Computed values

compound	case	functional	remark	electron affinity [eV]
SSe5Sn3	free-standing 2D crystal	RPBE	doubtful	5.1
ordered W0.5Mo0.5S2	free-standing 2D crystal	DFT-r2SCAN	-	4.2
GeBiSbS4	sheet, +4% uniaxial strain in its plane, at right angles to a shortest lattice vector	DFT-r2SCAN	doubtful	6.3
SnTe2Zn	free-standing 2D crystal	DFT-PBEsol	doubtful	4.7
I2Sn	free-standing 2D crystal	vdW-DF-cx	-	3.5
GaS	free-standing 2D crystal, with the lattice vectors of GaSe	DFT-PBEsol	-	4.5
ordered Mo0.25W0.75Se2	free-standing 2D crystal, both in-plane lattice constants changed by +1%	LAK	-	3.8
PtSe4Sn	free-standing 2D crystal	DFT-PBEsol	-	4.5
Ge2SSe	sheet	DFT (LDA)	-	3.6
ordered Mo0.5W0.5Se2	free-standing 2D crystal	optB86b-vdW	-	3.9
ordered Cd0.5Zn0.5Cl2	free-standing 2D crystal, both in-plane lattice constants changed by +2%	PW91	-	4.2
ordered W0.5Mo0.5Te2	free-standing 2D crystal	DFT-PBEsol	-	3.7
GeI2LaLu	free-standing 2D crystal	DFT-PBEsol	doubtful	4.3
ordered Zr0.5Ti0.5S3	free-standing 2D crystal, both in-plane lattice constants changed by +1.5%	LAK	doubtful	5.1
BiSbTe3	free-standing 2D crystal, both in-plane lattice constants changed by +1.5%	DFT-PBEsol	-	4.6
Al2Ge2S5	free-standing 2D crystal	DFT-r2SCAN	-	5.4
HfSSe	free-standing 2D crystal, both in-plane lattice constants changed by +2%	DFT (LDA)	-	5.3
OPb	free-standing 2D crystal	DFT-r2SCAN	-	1.7
AsGeSe	free-standing 2D crystal, both in-plane lattice constants changed by +3%	DFT (LDA)	-	4.3
HfZrP2I2	sheet	DFT (LDA)	-	3.9
AsMn2PS6	free-standing 2D crystal	DFT (LDA)	doubtful	4.9
GeI4Mg	free-standing 2D crystal, with the lattice vectors of CdGeI4	DFT-PBEsol	-	3.5
ordered BiSbTe1.5Se1.5	free-standing 2D crystal, both in-plane lattice constants changed by +1.6%	HSE06@PBE	-	4.9
SnSe2	sheet	DFT-PBE	-	5.5
BiCl4Li	free-standing 2D crystal	DFT (LDA)	-	4.6
MoSe2	sheet	DFT (LDA)	-	3.8
MoReS7SeV2	free-standing 2D crystal, with the lattice vectors of W2MoReSeS7	HSEsol	doubtful	4.8
S3Sb2	free-standing 2D crystal	optB88-vdW	-	4.4
Cl3Cr	free-standing 2D crystal	DFT-r2SCAN	-	4.9
ordered GaTe0.5Se0.25S0.25	free-standing 2D crystal, uniaxial strain of +2% parallel to the shortest primitive vector	HSE06@PBE	doubtful	3.9
BiInSb2Te6	free-standing 2D crystal, both in-plane lattice constants changed by -1.2%	PBE+D3	doubtful	4.5
Y2Se3	sheet	HSE06@PBE	-	4.2